Computed values

ωB97M-V//ωB97X-D3(BJ) run on gas-phase dissociative ionization e⁻ + Hf(OMe)3(OSiMe3) → Hf(OMe)2(OSiMe3) + OCH3⁺ (rearranged) + 2 e⁻ (remark: not checked against measurements) finished: thermochemical threshold Eth(0 K) = 12.31 eV
PBE0-D3(BJ)//ωB97X-D3(BJ) run on gas-phase ion-pair formation e⁻ + RhCp(CO)(thf) → RhCp(CO)⁻ + THF⁺ + e⁻, thf: tetrahydrofuran (remark: not checked against measurements) finished: thermochemical threshold Eth(0 K) = 8.50 eV
r2SCAN-D4//ωB97X-D3(BJ) run on gas-phase dissociative ionization e⁻ + BPhCl2 → BCl2⁺ + Ph + 2 e⁻ (remark: not checked against measurements) finished: thermochemical threshold Eth(0 K) = 12.21 eV
ωB97M-V//ωB97X-D3(BJ) run on gas-phase dissociative electron attachment e⁻ + Co(acac)(C2H4) → Co(C2H4)⁻ + acac, acac: acetylacetonato (remark: not checked against measurements; a ground state's spin is unsure; spin-contaminated) finished: thermochemical threshold Eth(0 K) = 4.30 eV
CCSD(T)//ωB97X-D3(BJ) run on the gas-phase dissociative electron attachment e⁻ + SiCpCl3 → SiCl3 + Cp⁻ (remark: not checked against measurements) finished: thermochemical threshold Eth(0 K) = 1.48 eV
r2SCAN-D4//ωB97X-D3(BJ) run on gas-phase dissociative ionization e⁻ + MnCp(C2H4)(CO)2 → MnCp(CO)2 + C2H4⁺ + 2 e⁻ (remark: not checked against measurements; the double hybrid and the other functionals disagree; a ground state's spin is unsure) finished: thermochemical threshold Eth(0 K) = 11.64 eV
B2GP-PLYP-D3(BJ)//ωB97X-D3(BJ) run on gas-phase dissociative ionization e⁻ + MgCp2(OH2) → MgCp(OH2)⁺ + Cp + 2 e⁻ (remark: not checked against measurements) finished: thermochemical threshold Eth(0 K) = 8.37 eV
B2GP-PLYP-D3(BJ)//ωB97X-D3(BJ) run on gas-phase dissociative ionization e⁻ + InMe(SMe) → InMe + SMe⁺ (rearranged) + 2 e⁻ (remark: not checked against measurements) finished: thermochemical threshold Eth(0 K) = 9.45 eV
r2SCAN-D4//ωB97X-D3(BJ) run on the gas-phase dissociative ionization e⁻ + SnMe(NMe2)2 → SnMe(NMe2) + NMe2⁺ (rearranged) + 2 e⁻ (remark: not checked against measurements) finished: thermochemical threshold Eth(0 K) = 7.01 eV
B2GP-PLYP-D3(BJ)//ωB97X-D3(BJ) run on gas-phase dissociative electron attachment e⁻ + YH(tBu)2 → YH(tBu)⁻ (rearranged) + tBu (remark: not checked against measurements) finished: thermochemical threshold Eth(0 K) = 1.71 eV
PBE0-D3(BJ)//ωB97X-D3(BJ) run on gas-phase dissociative electron attachment e⁻ + Ru(NH2)(hfac)(CO)2 → Ru(hfac)(CO)2⁻ + NH2, hfac: hexafluoroacetylacetonato (remark: not checked against measurements) finished: thermochemical threshold Eth(0 K) = -0.43 eV
CCSD(T)//ωB97X-D3(BJ) run on gas-phase dissociative ionization e⁻ + SbH2(OSiMe3) → SbH(OSiMe3) + H⁺ + 2 e⁻ (remark: not checked against measurements) finished: thermochemical threshold Eth(0 K) = 16.31 eV
CCSD(T)//ωB97X-D3(BJ) run on gas-phase ion-pair dissociation e⁻ + Nb(SiH3)Cl4 → Nb(SiH3)Cl3⁺ + Cl⁻ + e⁻ (remark: not checked against measurements) finished: thermochemical threshold Eth(0 K) = 7.42 eV
CCSD(T)//ωB97X-D3(BJ) run on the gas-phase dissociative ionization e⁻ + CoH(chd) → Co(chd)⁺ + H + 2 e⁻, chd: 1,3-cyclohexadiene (remark: not checked against measurements; spin-contaminated) finished: thermochemical threshold Eth(0 K) = 8.93 eV
r2SCAN-D4//ωB97X-D3(BJ) run on EI channel yielding rearranged C5HF6O2⁺ and neutral ZrCl3 from gas-phase ZrCl3(C5HF6O2), with 2 electrons outgoing, hfac: hexafluoroacetylacetonato (remark: not checked against measurements) finished: thermochemical threshold Eth(0 K) = 15.12 eV
r2SCAN-D4//ωB97X-D3(BJ) run on reaction MoO2Cl2(thf)(g) + e⁻ → MoO2Cl(thf)(g) + Cl⁻(g), thf: tetrahydrofuran (remark: not checked against measurements) finished: thermochemical threshold Eth(0 K) = 0.05 eV
r2SCAN-D4//ωB97X-D3(BJ) run on the gas-phase dissociative ionization e⁻ + LaCl2(OSiMe3) → LaCl2⁺ + OSiMe3 + 2 e⁻ (remark: not checked against measurements) finished: thermochemical threshold Eth(0 K) = 11.44 eV
r2SCAN-D4//ωB97X-D3(BJ) run on gas-phase dissociative electron attachment e⁻ + Fe(C2Me2)(CO)4 → Fe(C2Me2)(CO)3⁻ + CO, C2Me2: 2-butyne (remark: not checked against measurements; the double hybrid and the other functionals disagree) finished: thermochemical threshold Eth(0 K) = -0.83 eV
B2GP-PLYP-D3(BJ)//ωB97X-D3(BJ) run on gas-phase dissociative ionization e⁻ + ScCl3(PMe3) → ScCl2(PMe3) + Cl⁺ + 2 e⁻ (remark: not checked against measurements) finished: thermochemical threshold Eth(0 K) = 18.46 eV
r2SCAN-D4//ωB97X-D3(BJ) run on gas-phase dissociative ionization e⁻ + Mo(NMe2)2 → Mo(NMe2) + NMe2⁺ (rearranged) + 2 e⁻ (remark: not checked against measurements) finished: thermochemical threshold Eth(0 K) = 9.01 eV
B2GP-PLYP-D3(BJ)//ωB97X-D3(BJ) run on gas-phase dissociative ionization e⁻ + Ni(allyl)(hfac) → Ni(allyl)⁺ + hfac + 2 e⁻, hfac: hexafluoroacetylacetonato (remark: not checked against measurements) finished: thermochemical threshold Eth(0 K) = 11.39 eV
PBE0-D3(BJ)//ωB97X-D3(BJ) run on the gas-phase ion-pair formation e⁻ + Hf(NMe2)3(SMe) → Hf(NMe2)2(SMe)⁺ + NMe2⁻ + e⁻ (remark: not checked against measurements) finished: thermochemical threshold Eth(0 K) = 9.21 eV
PBE0-D3(BJ)//ωB97X-D3(BJ) run on the gas-phase dissociative electron attachment e⁻ + SeH(NEt2) → SeH + NEt2⁻ (remark: not checked against measurements) finished: thermochemical threshold Eth(0 K) = 1.35 eV
CCSD(T)//ωB97X-D3(BJ) run on gas-phase dissociative electron attachment e⁻ + LaCl3(SMe2) → LaCl2(SMe2) + Cl⁻ (remark: not checked against measurements) finished: thermochemical threshold Eth(0 K) = 2.02 eV
PBE0-D3(BJ)//ωB97X-D3(BJ) run on gas-phase ion-pair formation e⁻ + TeH(NEt2) → Te(NEt2)⁺ + H⁻ + e⁻ (remark: not checked against measurements; a ground state's spin is unsure) finished: thermochemical threshold Eth(0 K) = 9.08 eV
CCSD(T)//ωB97X-D3(BJ) run on e + CoF(CO)3 → CO + CoF(CO)2+ + 2e (dissociative ionization, gas phase) (remark: not checked against measurements; some of this molecule's thresholds have a large triples correction; a ground state's spin is unsure) finished: thermochemical threshold Eth(0 K) = 9.50 eV
r2SCAN-D4//ωB97X-D3(BJ) run on the gas-phase dissociative electron attachment e⁻ + Sb(NEtMe)2(OH) → Sb(NEtMe)(OH) + NEtMe⁻ (remark: not checked against measurements) finished: thermochemical threshold Eth(0 K) = 1.66 eV
ωB97M-V//ωB97X-D3(BJ) run on gas-phase dissociative ionization e⁻ + PdCpH → PdH⁺ + Cp + 2 e⁻ (remark: not checked against measurements) finished: thermochemical threshold Eth(0 K) = 10.45 eV
PBE0-D3(BJ)//ωB97X-D3(BJ) run on the gas-phase dissociative electron attachment e⁻ + Zr(OMe)4(NCMe) → Zr(OMe)4⁻ + MeCN, NCMe: acetonitrile (remark: not checked against measurements) finished: thermochemical threshold Eth(0 K) = 0.76 eV
CCSD(T)//ωB97X-D3(BJ) run on gas-phase dissociative ionization e⁻ + RhCp(OH2) → RhCp + H2O⁺ + 2 e⁻ (remark: not checked against measurements) finished: thermochemical threshold Eth(0 K) = 13.18 eV
B2GP-PLYP-D3(BJ)//ωB97X-D3(BJ) run on gas-phase dissociative ionization e⁻ + Sc(NH2)(OiPr)2 → Sc(OiPr)2⁺ + NH2 + 2 e⁻ (remark: not checked against measurements) finished: thermochemical threshold Eth(0 K) = 9.75 eV
ωB97M-V//ωB97X-D3(BJ) run on gas-phase dissociative electron attachment e⁻ + Pt(MeCp)Me2(NH2) → Pt(MeCp)Me2 + NH2⁻ (remark: not checked against measurements) finished: thermochemical threshold Eth(0 K) = 1.41 eV